Computed values

DFT (PBEsol) run on InGa4P5 (I-4m2), on the lattice of InGa4As5 finished: ⟨d_NN⟩ = 2.475 Å, mean P-site bond distance (CN = 4) = 2.491 Å
PBE+D3(BJ) run on Se6Sn2Ta (P-3m1, #164), at the lattice parameters of VSn2Se6 finished: ⟨d_NN⟩ = 2.676 Å, mean Ta-site bond distance (CN = 6) = 2.643 Å
DFT (r2SCAN) run on Nb4CN3 (Cmmm), +3.38% shear strain between [001] and [010] finished: ⟨d_NN⟩ = 2.180 Å, smallest first-neighbour distance of niobium = 2.139 Å, distance from niobium to the furthest atom in its first coordination sphere = 2.296 Å
DFT (PBE) run on ordered Sn0.5GeSi1.5N4 (Pm, #6), uniaxial [010] strain of +2%, laterally clamped finished: ⟨d_NN⟩ = 1.800 Å, smallest first-neighbour distance of tin = 1.983 Å, distance from tin to the furthest atom in its first coordination sphere = 2.030 Å
DFT (PBE) run on FeNiP (Pm, #6), +2% (010) biaxial strain, out-of-plane dimension fixed finished: ⟨d_NN⟩ = 2.263 Å, smallest first-neighbour distance of iron = 2.187 Å, distance from iron to the furthest atom in its first coordination sphere = 2.747 Å
DFT (PBEsol) run on N3Nb2Ta (P-6m2, #187), uniaxial [11-20] strain of +2%, laterally clamped finished: ⟨d_NN⟩ = 2.217 Å, smallest first-neighbour distance of tantalum = 2.215 Å, distance from tantalum to the furthest atom in its first coordination sphere = 2.230 Å
DFT (PBE) run on wurtzite ZnS (P63mc), -3.6% biaxial strain in the (11-20) plane, other dimensions held finished: ⟨d_NN⟩ = 2.299 Å, smallest first-neighbour distance of sulfur = 2.299 Å, distance from sulfur to the furthest atom in its first coordination sphere = 2.307 Å
DFT (PBE) run on Co2PtSi4Ti (Pm, #6), uniaxial [100] strain of -3%, laterally clamped finished: ⟨d_NN⟩ = 2.331 Å, smallest first-neighbour distance of platinum = 2.424 Å, distance from platinum to the furthest atom in its first coordination sphere = 2.889 Å
DFT (PBE) run on AlInO3 (R3c, #161), at the lattice parameters of InGaO3 finished: ⟨d_NN⟩ = 1.988 Å, mean Al-site bond distance (CN = 6) = 2.029 Å
DFT (PBE) run on Sr2PtTeO6 (I4/m), +1.5% biaxial strain in the (100) plane, other dimensions held finished: ⟨d_NN⟩ = 2.207 Å, smallest first-neighbour distance of platinum = 2.080 Å, distance from platinum to the furthest atom in its first coordination sphere = 2.121 Å
DFT (PBEsol) run on FeIr3Sn4 (R3, #146), +2.4% (0001) biaxial strain, out-of-plane dimension fixed (remark: not the ground state) finished: ⟨d_NN⟩ = 2.683 Å, smallest first-neighbour distance of iridium = 2.683 Å, distance from iridium to the furthest atom in its first coordination sphere = 3.359 Å
r2SCAN+D3(BJ) run on indium monosulfide (R3m, #160), at the lattice parameters of InSe finished: ⟨d_NN⟩ = 2.566 Å, mean S-site bond distance (CN = 3) = 2.566 Å
DFT (PBEsol) run on BiSbS3, sheet, -1.5% uniaxial strain in its plane, at right angles to a shortest lattice vector finished: ⟨d_NN⟩ = 2.712 Å, thickness t measured between outermost atomic centres = 6.573 Å, smallest first-neighbour distance of bismuth = 2.701 Å, distance from bismuth to the furthest atom in its first coordination sphere = 2.944 Å, in-plane transverse strain = 0.442 %
DFT (PBEsol) run on LiHgC12 (P6/mmm), on the lattice of LiZnC12 finished: ⟨d_NN⟩ = 1.648 Å
DFT (PBEsol) run on MgAlCH (P4/mmm), +1.5% uniaxial strain along [110], other dimensions held finished: ⟨d_NN⟩ = 2.137 Å, smallest first-neighbour distance of aluminum = 2.137 Å, distance from aluminum to the furthest atom in its first coordination sphere = 2.169 Å
PBE+D3(BJ) run on ClSZn (P21/m, #11), at the lattice parameters of HgSCl finished: ⟨d_NN⟩ = 2.290 Å, mean Zn-site bond distance (CN = 2) = 2.306 Å
DFT (PBEsol) run on iron diboride (P6/mmm, #191), uniaxial [0001] strain of +2.4%, laterally clamped finished: ⟨d_NN⟩ = 1.907 Å, smallest first-neighbour distance of boron = 1.751 Å, distance from boron to the furthest atom in its first coordination sphere = 1.751 Å
rev-vdW-DF2 run on CoI4Ni (C2/m, #12), +3% (100) biaxial strain, out-of-plane dimension fixed finished: ⟨d_NN⟩ = 2.693 Å, smallest first-neighbour distance of cobalt = 2.661 Å, distance from cobalt to the furthest atom in its first coordination sphere = 2.716 Å
DFT-LDA run on cubic cesium thallium trichloride (Fm-3m, #225), uniaxial [111] strain of +3%, laterally clamped finished: ⟨d_NN⟩ = 2.844 Å, smallest first-neighbour distance of cesium = 3.728 Å, distance from cesium to the furthest atom in its first coordination sphere = 4.083 Å
DFT (r2SCAN) run on β-tin-type indium(III) antimonide (I-4m2, #119), +1% (001) biaxial strain, out-of-plane dimension fixed finished: ⟨d_NN⟩ = 3.063 Å, smallest first-neighbour distance of antimony = 3.063 Å, distance from antimony to the furthest atom in its first coordination sphere = 3.221 Å
DFT (PBE) run on In3GaSe3S, sheet, +2.4% biaxial strain in its plane finished: ⟨d_NN⟩ = 2.588 Å, thickness t measured between outermost atomic centres = 5.212 Å, smallest first-neighbour distance of gallium = 2.524 Å, distance from gallium to the furthest atom in its first coordination sphere = 2.671 Å
DFT (PBEsol) run on cadmium indium selenide (Aem2, #39), at the lattice parameters of ZnIn2Se4 finished: ⟨d_NN⟩ = 2.569 Å, mean Cd-site bond distance (CN = 4) = 2.613 Å
DFT (PBE) run on AlCNTi (R3m, #160), at the lattice parameters of InTiCN finished: ⟨d_NN⟩ = 2.137 Å, mean Al-site bond distance (CN = 6) = 2.269 Å
DFT (PBEsol) run on vacancy-ordered double perovskite Cs2I6Pd, uniaxial [110] strain of +2%, laterally clamped finished: ⟨d_NN⟩ = 2.969 Å, smallest first-neighbour distance of palladium = 2.688 Å, distance from palladium to the furthest atom in its first coordination sphere = 2.690 Å
DFT (PBE) run on delafossite copper(I) aluminate (R-3m, #166), +2.4% (0001) biaxial strain, out-of-plane dimension fixed finished: ⟨d_NN⟩ = 1.909 Å, smallest first-neighbour distance of aluminum = 1.955 Å, distance from aluminum to the furthest atom in its first coordination sphere = 1.955 Å
DFT (PBEsol) run on Al2Cu3Ni2 (R3m, #160), -3% (0001) biaxial strain, out-of-plane dimension fixed finished: ⟨d_NN⟩ = 2.439 Å, smallest first-neighbour distance of aluminum = 2.406 Å, distance from aluminum to the furthest atom in its first coordination sphere = 2.549 Å
DFT (r2SCAN) run on HfN2OZr (Cm, #8), +4.5% (010) biaxial strain, out-of-plane dimension fixed finished: ⟨d_NN⟩ = 2.168 Å, smallest first-neighbour distance of hafnium = 2.082 Å, distance from hafnium to the furthest atom in its first coordination sphere = 2.449 Å
DFT (PBE) run on nickel monoaluminide (P4/mmm, #123), at the lattice parameters of TiAl finished: ⟨d_NN⟩ = 2.825 Å, mean Ni-site bond distance (CN = 12) = 2.842 Å
DFT (PBEsol) run on C6GeSi5 (P3m1, #156), at the lattice parameters of SnSi5C6 finished: ⟨d_NN⟩ = 1.931 Å, mean Ge-site bond distance (CN = 4) = 1.978 Å
DFT (PBE) run on In4AlAs5 (I-4), on the lattice of In4AlP5 finished: ⟨d_NN⟩ = 2.484 Å, mean As-site bond distance (CN = 4) = 2.540 Å
DFT (PBEsol) run on LaMnSi2 (Cmcm, #63), +2% (010) biaxial strain, out-of-plane dimension fixed finished: ⟨d_NN⟩ = 2.571 Å, smallest first-neighbour distance of manganese = 2.366 Å, distance from manganese to the furthest atom in its first coordination sphere = 2.411 Å
DFT (r2SCAN) run on Se4SnZr, freestanding sheet, biaxially strained in plane by +1.5% finished: ⟨d_NN⟩ = 2.707 Å, thickness t measured between outermost atomic centres = 3.092 Å, smallest first-neighbour distance of zirconium = 2.704 Å, distance from zirconium to the furthest atom in its first coordination sphere = 2.766 Å